Computed values

Ir2Sn2Zn (P-3m1, #164), neutral Ir-on-Zn antisite (IrZn), 30-atom cell, from the pure elements
functional: r2SCAN+SOC
remark: doubtful: it includes the strain energy of another functional's geometry
defect formation energy: 1.45 eV

MgLa4Cu (P4/mmm), (110) surface, 10.4 Å film
functional: HSE06 hybrid DFT
theoretical band gap: 0.00 eV

CaPd6In6 (Immm), Au substituting for Pd (site 2 of 2), 8.33% Au
functional: r2SCAN meta-GGA
density of states within about 0.4 eV of the Fermi level: 0.446 states/eV per atom

AuInTe2 (Pbcn)
functional: HSE06+D3(BJ)
theoretical widest gap near the Fermi level: 1.741 eV
theoretical gap between filled and empty levels: 1.741 eV

B2 CoFe (Pm-3m, #221), Co-site Au (AuCo), 1 in 16
functional: PBEsol+DMFT
largest lasting moment of a d shell in the paramagnet: 2.346 μB
largest instantaneous moment of a d shell: 2.637 μB

O8Pb2TeU (P21/c, #14), (001) face, 4.0 Å film
functional: DFT (PBEsol)
electron affinity: 4.12 eV

ordered AgTe0.5SSe0.5 (Cmc21, #36), (010) face, 8.4 Å film
functional: optB88-vdW
ionization energy: 5.53 eV

AgAuCdO4 (P-1, #2)
functional: WC
remark: doubtful: it includes the strain energy of another functional's geometry
energy of formation: -0.43 eV/atom

CrIr2Rh (Amm2, #38), neutral H interstitial defect (H_i), 32-atom cell, from the pure elements
functional: r2SCAN+rVV10
remark: doubtful: it includes the strain energy of another functional's geometry
defect formation energy: 0.34 eV

Al2GeTe (I-42d, #122), Te-site Se (SeTe), 1 in 10
functional: DFT (PBEsol)
theoretical widest gap near the Fermi level: 0.977 eV
theoretical gap between filled and empty levels: 0.977 eV

O6PtSr2Ti (I4/m, #87), (100) face, 11.0 Å film
functional: HSE06 hybrid DFT
ionization energy: 6.48 eV

Cu4P2Sc (R-3m, #166), (11-20) face, 9.8 Å film
functional: HSE06 hybrid DFT
work function: 4.32 eV

Ag2Ca3Pd7 (C2/m, #12), neutral missing Ca atom (VCa) (16-fold site), 36-atom cell
functional: r2SCAN+SOC
density of states within about 0.4 eV of the Fermi level: 0.452 states/eV per atom

ordered In0.375Ga0.125Al0.5P (P3m1, #156), Ga-site Si (SiGa), 1 in 4
functional: r2SCAN+D3(BJ)
remark: doubtful: the moment doesn't fit the electron count, so bands are partly filled on this k-mesh
net spin moment of the cell: 0.778 μB
largest spin moment on one atom: 0.087 μB

AuPt (P4/nmm, #129), (100) face, 11.2 Å film
functional: DFT (PBEsol)
density of states within about 0.2 eV of the Fermi level: 0.873 states/eV per atom

Ca2CrPO7 (Cm), neutral O vacancy (site 2 of 5), 33-atom cell, from the pure elements
functional: HSE06 hybrid DFT
remark: doubtful: it includes the strain energy of another functional's geometry
defect formation energy: 4.49 eV